First-principles data

With r²SCAN, we obtain for tetragonal SnZn$_2$Ir$_4$Zr (space group No. 123) a nearest neighbours (Ir–Sn) of 2.70 Å, a nearest neighbours (Ir–Zn) of 2.70 Å and a nearest neighbours (Zr–Ir) of 2.75 Å.